Relaxed structures from a DFT study of the reaction Si-O + NH3 → Si-NH2 + H-O of one molecule with one Si-O bond in densified amorphous SiO2

They can include metastable forms, forms that only their symmetry keeps from distorting, and reference structures, such as a clean host or a free molecule. Many lattices were held, and may come from another functional. Learned potentials proposed many of the starting structures, and made any amorphous part.

A cell of the film after the reaction (3 H, 1 N, 80 O and 40 Si atoms), relaxed in r2SCAN+rVV10:
124
Lattice="11.6234 0.0906 0.259 0.0904 11.5433 0.0613 0.2577 0.0602 11.6599" pbc="T T T"
Si 0.649 8.556 0.146
O 5.383 3.992 0.681
O 4.011 6.945 0.759
O 0.993 3.215 0.861
O 9.648 5.849 1.069
Si 3.578 0.453 1.248
O 8.367 1.273 1.157
O 6.887 9.258 1.282
O 0.497 7.604 1.431
O 4.773 1.524 1.483
O 2.215 1.043 1.905
Si 4.767 3.095 1.894
O 4.037 10.584 1.956
Si 1.773 2.59 2.114
O 9.619 3.376 2.23
O 3.199 3.414 2.29
Si 9.253 4.961 2.365
Si 4.104 6.875 2.386
Si 9.084 1.876 2.481
O 7.658 5.063 2.569
O 9.076 9.877 2.596
Si 7.44 9.718 2.733
O 10.244 0.756 2.8
O 2.585 6.476 2.826
Si 1.353 7.539 2.804
O 1.946 9.042 2.867
O 5.222 5.906 3.003
O 4.412 8.327 3.054
Si 3.433 9.615 3.076
O 5.667 3.409 3.212
O 0.757 2.628 3.361
O 6.87 11.127 3.387
Si 6.364 4.863 3.499
Si 9.975 10.853 3.542
O 10.027 5.577 3.632
O 8.021 1.861 3.733
O 7.014 8.578 3.806
O 0.418 7.097 4.008
O 11.277 10.178 4.173
O 3.31 10.479 4.412
Si 7.567 0.474 4.478
H 3.029 2.893 4.524
Si 10.724 6.456 4.782
O 9.023 11.189 4.815
Si 0.826 2.091 4.902
O 0.883 0.484 4.988
O 6.872 5.031 5.019
N 2.392 2.804 5.32
O 9.748 7.623 5.324
Si 6.397 8.718 5.295
Si 0.288 10.579 5.33
H 2.244 3.774 5.62
O 5.461 9.993 5.579
O 5.625 7.367 5.735
O 4.07 0.874 5.839
O 1.201 9.341 5.804
Si 4.096 10.834 5.767
O 6.911 0.612 5.936
O 11.208 2.818 5.963
O 11.124 5.454 5.989
O 7.655 8.915 6.286
O 8.92 4.007 6.359
Si 7.637 4.994 6.453
O 3.198 7.783 6.481
Si 8.834 7.878 6.634
O 4.309 3.322 6.673
Si 10.511 4.103 6.652
Si 3.335 1.979 6.822
O 10.868 10.876 6.79
Si 2.277 9.017 6.943
O 8.197 6.431 7.011
Si 4.649 7.316 7.034
O 3.244 10.31 7.054
O 1.729 1.852 7.324
Si 7.094 0.274 7.526
O 6.574 4.457 7.523
O 4.389 5.822 7.52
Si 4.978 4.342 7.704
O 9.665 8.667 7.783
Si 9.96 10.273 7.973
O 8.616 11.169 7.981
H 1.617 1.382 8.163
O 6.905 1.743 8.192
O 10.799 4.187 8.238
O 5.297 8.257 8.185
O 6.072 10.799 8.202
O 3.861 1.396 8.336
O 1.606 8.616 8.351
O 0.817 6.082 8.568
O 4.515 3.793 9.148
Si 5.524 9.574 9.116
Si 1.568 7.31 9.307
Si 11.336 5.125 9.441
O 10.782 10.395 9.351
Si 4.106 2.289 9.634
O 4.055 9.927 9.702
Si 6.893 2.162 9.756
O 3.08 7.058 9.868
O 1.498 11.114 10.015
O 7.062 3.728 10.088
O 10.057 5.862 10.136
O 0.562 4.114 10.209
O 8.181 1.427 10.326
O 6.603 9.242 10.308
O 5.447 1.726 10.383
O 2.774 2.565 10.527
O 5.318 5.81 10.457
O 0.616 7.631 10.563
Si 2.894 10.498 10.655
Si 11.537 10.963 10.652
Si 3.865 6.23 11.034
O 10.608 0.718 11.1
Si 1.853 3.774 11.108
Si 6.413 4.801 11.101
O 8.802 7.985 11.273
O 8.652 10.62 11.336
O 3.523 0.17 11.369
Si 9.006 0.622 11.416
O 2.83 5.034 11.385
Si 9.131 6.385 11.373
Si 7.787 9.258 11.435
O 7.677 5.7 11.494
O 2.392 9.289 11.639
O 11.487 9.933 11.924

A cell of the film with the gas or its products, at a minimum along the reaction's path (3 H, 1 N, 80 O and 40 Si atoms), relaxed in r2SCAN+rVV10:
124
Lattice="11.6422 0.1301 0.0149 0.13 11.452 -0.1312 0.0149 -0.1336 11.8548" pbc="T T T"
Si 2.713 4.235 0.002
O 8.388 1.673 0.051
Si 9.204 5.914 0.119
O 0.247 7.165 0.158
Si 2.774 1.433 0.343
Si 11.279 3.522 0.297
O 7.65 5.562 0.356
O 4.024 0.443 0.577
O 10.303 11.287 0.588
O 3.077 5.655 0.701
Si 5.633 11.314 0.654
O 3.204 2.923 0.846
O 5.273 7.203 0.835
Si 3.651 7.165 0.856
Si 6.685 4.425 1.008
Si 6.365 8.377 1.11
O 1.518 0.887 1.182
O 5.56 9.825 1.346
O 9.697 6.73 1.436
Si 7.784 1.746 1.544
O 6.419 0.869 1.672
Si 11.275 7.013 1.661
O 7.58 3.311 1.784
O 11.179 3.233 1.892
O 5.714 4.834 2.248
Si 10.101 11.415 2.177
O 0.302 5.549 2.251
O 3.188 7.842 2.252
O 7.25 7.974 2.387
O 2.217 10.277 2.496
Si 1.326 0.232 2.628
O 8.895 1.162 2.568
O 11.532 8.135 2.787
O 9.507 10.113 2.927
O 11.417 0.14 2.956
Si 11.356 4.389 3.038
H 7.477 10.441 3.051
Si 2.861 9.031 3.285
H 5.941 9.986 3.355
N 6.887 9.966 3.733
O 1.843 1.281 3.751
Si 5.861 4.34 3.8
O 9.967 4.641 3.798
O 0.946 3.815 3.973
Si 7.616 8.166 4.046
O 5.623 2.744 4.088
O 8.629 6.827 4.145
O 4.119 9.648 4.099
Si 0.299 8.123 4.348
O 7.332 4.6 4.377
O 1.872 8.453 4.414
O 11.006 2.101 4.613
Si 0.942 2.339 4.602
O 4.69 5.119 4.579
Si 8.756 5.321 4.644
Si 9.692 10.07 4.574
H 6.904 10.552 4.565
O 11.165 9.541 4.948
O 5.238 0.326 5.037
O 6.393 7.702 5.022
O 8.623 9.027 5.094
O 9.273 0.141 5.197
O 11.704 6.917 5.265
Si 5.355 1.894 5.431
Si 4.381 10.584 5.4
O 2.321 5.489 5.659
Si 10.213 1.326 5.774
Si 3.887 5.726 5.818
O 4.056 7.337 5.925
O 3.063 11.324 5.975
O 1.499 2.29 6.098
O 3.976 2.317 6.143
O 9.046 5.024 6.238
Si 5.474 8.033 6.284
Si 1.037 6.129 6.387
O 5.179 9.634 6.464
O 11.378 0.61 6.633
Si 2.737 1.417 6.642
O 6.446 2.033 6.594
O 9.386 2.402 6.624
O 0.369 4.896 7.168
O 4.487 5.144 7.225
Si 9.075 3.833 7.337
O 1.446 7.252 7.477
O 0.548 9.674 7.607
O 5.991 7.286 7.656
O 9.75 10.759 7.781
Si 11.348 11.146 7.808
O 7.695 3.596 8.144
O 2.604 1.288 8.223
Si 6.779 2.265 8.159
Si 5.082 6.125 8.382
O 10.108 4.105 8.548
Si 1.151 8.48 8.477
O 7.524 0.905 8.628
Si 11.67 4.478 8.664
Si 8.589 11.097 8.863
O 0.248 0.429 9.137
O 0.857 3.033 9.074
O 5.545 2.599 9.181
O 3.872 6.845 9.174
O 2.51 9.022 9.183
O 7.655 9.799 9.19
Si 1.436 1.538 9.309
O 5.801 5.203 9.495
O 11.684 8.213 9.617
O 0.276 5.516 9.745
O 5.118 9.033 9.903
Si 3.701 8.246 9.952
O 9.449 0.016 10.198
Si 5.193 3.849 10.171
O 3.583 4.014 10.447
Si 6.59 9.529 10.381
Si 11.286 6.937 10.517
O 2.238 1.353 10.691
O 9.669 6.705 10.696
O 6.373 10.987 11.077
O 10.955 1.994 11.375
Si 9.803 0.85 11.488
O 3.195 7.961 11.465
O 7.162 8.513 11.541
O 5.885 3.642 11.628
O 1.113 3.864 11.737
O 10.105 4.427 11.794

A cell of the film with the gas or its products, at a minimum along the reaction's path (3 H, 1 N, 80 O and 40 Si atoms), relaxed in r2SCAN+rVV10:
124
Lattice="11.6422 0.1301 0.0149 0.13 11.452 -0.1312 0.0149 -0.1336 11.8548" pbc="T T T"
Si 2.768 4.276 -0.025
O 10.107 4.647 -0.039
Si 9.191 5.987 0.108
Si 11.317 3.606 0.246
O 0.252 7.107 0.201
Si 2.821 1.48 0.297
O 7.621 5.649 0.32
O 10.296 11.397 0.338
O 4.083 0.501 0.526
O 3.159 5.686 0.68
Si 5.703 11.431 0.675
O 3.25 2.965 0.819
Si 6.696 4.475 0.973
Si 3.62 7.217 0.968
O 1.57 0.945 1.135
O 5.234 7.366 1.111
Si 6.354 8.519 1.302
Si 7.876 1.893 1.444
O 9.644 6.794 1.444
O 5.68 10.018 1.521
O 6.472 1.081 1.581
Si 11.236 7.011 1.699
O 11.201 3.208 1.815
O 7.671 3.443 1.768
Si 10.132 11.426 1.948
O 5.691 4.822 2.217
O 0.19 5.527 2.319
O 2.982 7.772 2.35
O 8.999 1.24 2.407
O 2.271 10.28 2.362
Si 1.352 0.219 2.538
O 7.225 8.139 2.607
O 9.484 10.13 2.624
O 11.435 0.115 2.761
O 11.51 8.142 2.785
Si 11.332 4.295 3.023
H 6.88 10.472 3.157
Si 2.731 9.058 3.306
H 7.438 0.471 3.595
O 1.851 1.199 3.734
Si 5.782 4.29 3.764
O 9.935 4.407 3.82
N 7.481 10.973 3.81
O 0.941 3.722 3.93
O 5.522 2.693 4.019
Si 7.652 7.793 4.148
O 4.061 9.584 4.075
O 8.715 6.593 4.243
Si 9.22 10.213 4.281
O 7.258 4.501 4.366
Si 11.724 8.427 4.383
O 1.642 8.755 4.454
O 11.018 1.988 4.582
Si 0.941 2.253 4.574
O 4.619 5.058 4.572
Si 8.739 5.047 4.692
H 6.965 11.047 4.68
O 10.713 9.58 4.794
O 8.324 9.01 4.924
O 5.154 0.312 5.031
O 6.341 7.458 5.014
O 9.201 0.196 5.214
O 11.625 7.091 5.344
Si 5.275 1.885 5.396
Si 4.351 10.521 5.358
O 2.198 5.535 5.54
Si 10.284 1.208 5.779
Si 3.765 5.715 5.761
O 3.972 7.326 5.835
O 3.051 11.251 5.992
O 1.459 2.216 6.085
O 3.91 2.292 6.125
Si 5.409 7.953 6.23
O 8.969 4.774 6.278
Si 0.977 6.197 6.368
O 5.219 9.565 6.369
O 6.399 2.119 6.52
O 11.449 0.417 6.56
Si 2.703 1.347 6.63
O 9.598 2.263 6.777
O 0.303 4.95 7.142
O 4.276 5.165 7.216
Si 9.124 3.653 7.445
O 1.533 7.193 7.524
O 5.883 7.227 7.621
O 0.646 9.601 7.62
O 9.814 10.586 7.813
Si 11.394 11.044 7.786
Si 6.738 2.094 8.112
O 2.605 1.249 8.211
O 7.787 3.305 8.275
O 7.335 0.602 8.354
Si 5.001 6.062 8.368
Si 1.258 8.436 8.515
O 10.115 4.127 8.62
Si 11.682 4.499 8.646
Si 8.591 11.031 8.785
O 0.885 3.044 9.001
O 0.26 0.402 9.094
O 5.547 2.456 9.187
O 2.63 8.984 9.198
Si 1.429 1.536 9.279
O 5.825 5.064 9.332
O 3.934 6.779 9.345
O 7.807 9.715 9.359
O 0.295 5.518 9.743
O 0.158 8.081 9.665
O 9.361 0.399 9.951
Si 3.786 8.229 10.039
O 5.224 8.983 9.982
Si 5.228 3.768 10.119
O 3.629 4.004 10.418
Si 11.327 6.935 10.541
Si 6.676 9.505 10.499
O 2.252 1.401 10.657
O 9.694 6.766 10.688
O 6.446 10.991 11.119
O 11.011 2.128 11.237
Si 9.812 1.034 11.314
O 5.938 3.652 11.584
O 3.249 8.029 11.556
O 1.16 3.947 11.726
O 7.176 8.537 11.734
O 8.449 1.755 11.798

A cell of the film with the gas or its products, at a minimum along the reaction's path (3 H, 1 N, 80 O and 40 Si atoms), relaxed in r2SCAN+rVV10:
124
Lattice="11.6422 0.1301 0.0149 0.13 11.452 -0.1312 0.0149 -0.1336 11.8548" pbc="T T T"
Si 2.634 4.209 -0.029
O 8.341 1.474 0.131
Si 9.18 5.842 0.08
O 0.183 7.233 0.105
Si 2.735 1.431 0.347
Si 11.214 3.449 0.314
O 7.629 5.48 0.329
O 2.915 5.665 0.628
O 5.122 7.144 0.599
O 3.96 0.427 0.66
Si 3.507 7.169 0.738
Si 5.564 11.264 0.704
O 10.254 11.14 0.776
O 3.15 2.929 0.853
Si 6.222 8.287 0.935
Si 6.66 4.348 0.991
O 1.429 0.882 1.122
O 5.493 9.734 1.31
O 9.678 6.659 1.401
Si 7.735 1.639 1.614
Si 11.243 7.04 1.61
O 6.359 0.78 1.755
O 7.551 3.223 1.756
O 11.122 3.295 1.929
O 5.693 4.758 2.237
O 0.347 5.604 2.173
O 7.049 7.655 2.175
O 3.142 7.855 2.163
O 2.203 10.295 2.427
Si 10.056 11.338 2.365
Si 1.29 0.239 2.587
O 8.841 1.097 2.67
O 11.456 8.163 2.748
Si 11.409 4.478 3.019
O 11.412 0.128 3.051
Si 2.835 9.045 3.215
O 9.487 10.063 3.19
H 7.504 10.324 3.169
H 6.043 9.738 3.526
O 1.889 1.316 3.641
Si 7.398 8.007 3.748
Si 5.949 4.378 3.809
O 10.057 4.846 3.82
N 7.025 9.694 3.796
O 1.039 3.882 3.891
O 4.117 9.63 4.019
O 8.749 7.135 4.139
O 5.946 2.798 4.24
O 7.411 4.914 4.212
Si 0.252 8.112 4.307
O 1.819 8.494 4.337
Si 1.065 2.405 4.526
O 11.124 2.209 4.614
O 4.712 5.055 4.586
Si 8.836 5.559 4.611
Si 9.658 10.13 4.839
O 5.348 0.321 4.888
O 6.383 7.513 4.927
O 11.079 9.409 5.074
O 9.421 0.272 5.239
O 11.724 6.848 5.155
Si 4.51 10.58 5.281
Si 5.548 1.821 5.464
O 2.329 5.466 5.668
H 7.729 9.777 5.704
Si 10.308 1.491 5.791
Si 3.896 5.69 5.806
O 8.611 9.372 5.81
O 4.056 7.308 5.877
O 3.224 11.336 5.937
O 1.702 2.339 5.984
O 4.175 2.291 6.172
O 9.03 5.241 6.211
Si 5.498 7.971 6.195
Si 1.023 6.123 6.337
O 5.298 9.585 6.324
O 9.412 2.609 6.505
Si 2.88 1.427 6.601
O 11.436 0.832 6.746
O 6.574 1.743 6.707
O 0.354 4.904 7.144
O 4.492 5.133 7.222
Si 9.047 3.995 7.265
O 1.354 7.315 7.378
O 6.007 7.265 7.595
O 0.451 9.758 7.584
O 9.74 11.004 7.828
Si 11.349 11.278 7.855
O 7.616 3.723 7.973
O 2.611 1.318 8.171
Si 6.84 2.313 8.201
Si 5.075 6.142 8.361
Si 1.052 8.525 8.4
O 10.054 4.202 8.517
Si 11.64 4.5 8.645
O 7.713 1.154 8.924
O 0.814 3.038 9.04
Si 8.614 11.197 8.972
O 5.546 2.656 9.139
O 3.848 6.898 9.091
O 2.424 9.052 9.089
O 7.552 9.959 9.131
O 0.292 0.449 9.221
Si 1.474 1.572 9.288
O 5.751 5.244 9.522
O 11.594 8.215 9.536
O 0.272 5.53 9.73
O 5.014 9.119 9.825
Si 3.614 8.291 9.867
Si 5.15 3.866 10.161
O 9.624 11.232 10.226
Si 6.49 9.601 10.31
O 3.536 4.006 10.431
Si 11.235 6.951 10.469
O 2.298 1.387 10.661
O 9.629 6.654 10.665
O 6.274 11.004 11.103
O 3.052 7.99 11.362
O 7.053 8.501 11.406
O 10.884 1.868 11.503
Si 9.785 0.673 11.634
O 5.834 3.603 11.611
O 1.041 3.775 11.703
O 10.061 4.348 11.732

A cell of the film after the reaction (3 H, 1 N, 80 O and 40 Si atoms), relaxed in r2SCAN+rVV10:
124
Lattice="11.6422 0.1301 0.0149 0.13 11.452 -0.1312 0.0149 -0.1336 11.8548" pbc="T T T"
Si 2.636 4.248 -0.038
O 8.381 1.571 0.101
Si 9.156 5.896 0.095
O 0.186 7.185 0.075
Si 2.713 1.459 0.319
Si 11.22 3.509 0.268
O 7.602 5.552 0.371
O 3.968 0.496 0.633
O 2.962 5.686 0.637
O 10.342 11.24 0.693
Si 5.576 11.363 0.715
O 3.115 2.955 0.837
Si 3.505 7.201 0.812
O 5.128 7.245 0.79
Si 6.667 4.377 1.007
O 1.425 0.896 1.105
Si 6.208 8.419 1.057
O 9.671 6.715 1.406
O 5.518 9.874 1.411
Si 7.791 1.704 1.596
Si 11.255 7.039 1.596
O 6.382 0.895 1.729
O 7.601 3.288 1.772
O 11.137 3.28 1.876
O 5.675 4.762 2.242
O 0.321 5.582 2.164
O 3.031 7.837 2.223
O 7.061 7.913 2.335
Si 10.087 11.323 2.287
O 2.27 10.344 2.416
Si 1.292 0.251 2.572
O 8.89 1.111 2.62
O 11.518 8.163 2.706
O 11.427 0.094 3.025
Si 11.373 4.451 2.991
O 9.497 10.017 2.983
Si 2.79 9.068 3.244
H 7.239 10.322 3.397
O 1.842 1.339 3.644
Si 5.913 4.366 3.812
O 9.997 4.798 3.758
O 0.941 3.856 3.939
Si 7.438 7.998 3.905
O 4.123 9.563 4.025
O 5.908 2.776 4.204
O 7.366 4.902 4.237
O 8.75 7.076 4.208
N 7.515 9.751 4.194
Si 0.179 8.193 4.291
O 1.737 8.634 4.384
Si 0.948 2.362 4.539
O 11.01 2.138 4.568
O 4.698 5.057 4.609
Si 8.82 5.483 4.619
Si 9.329 10.023 4.711
O 5.336 0.27 4.859
O 10.884 9.443 4.941
O 6.357 7.538 4.997
H 6.957 10.007 5.008
O 9.202 0.189 5.169
O 11.702 6.917 5.156
Si 4.452 10.557 5.256
Si 5.48 1.798 5.415
O 2.302 5.474 5.638
Si 10.171 1.351 5.697
Si 3.865 5.695 5.819
O 4.026 7.315 5.905
O 3.164 11.319 5.886
O 1.568 2.282 6.01
O 4.067 2.276 6.032
O 8.712 9.189 6.051
O 9.041 5.134 6.2
Si 0.997 6.141 6.309
Si 5.453 7.99 6.256
O 5.259 9.608 6.334
O 9.332 2.48 6.482
O 11.336 0.683 6.602
Si 2.809 1.409 6.552
O 6.448 1.742 6.696
H 9.374 8.932 6.701
O 0.303 4.92 7.095
Si 9.032 3.876 7.242
O 4.444 5.144 7.246
O 1.38 7.278 7.398
O 0.46 9.703 7.549
O 5.961 7.28 7.644
O 9.732 10.901 7.834
Si 11.332 11.221 7.778
O 7.598 3.665 7.963
O 2.638 1.309 8.139
Si 6.789 2.273 8.185
Si 5.042 6.135 8.394
Si 1.067 8.497 8.403
O 10.06 4.079 8.475
Si 11.624 4.476 8.589
O 7.657 1.083 8.85
O 0.858 3.053 8.986
Si 8.602 11.166 8.96
O 0.287 0.46 9.097
O 2.424 9.034 9.119
Si 1.475 1.571 9.235
O 5.531 2.633 9.164
O 3.838 6.883 9.167
O 7.573 9.912 9.194
O 5.763 5.228 9.518
O 11.585 8.204 9.523
O 0.198 5.513 9.678
Si 3.618 8.294 9.916
O 5.021 9.116 9.867
Si 5.162 3.859 10.175
O 9.622 11.313 10.187
O 3.55 4.021 10.434
Si 11.209 6.936 10.447
Si 6.49 9.612 10.366
O 2.265 1.39 10.631
O 9.595 6.689 10.661
O 6.276 11.038 11.114
O 10.913 1.956 11.392
O 3.083 8.02 11.423
O 7.032 8.552 11.51
Si 9.817 0.763 11.577
O 5.859 3.615 11.622
O 1.041 3.857 11.667
O 10.04 4.404 11.746
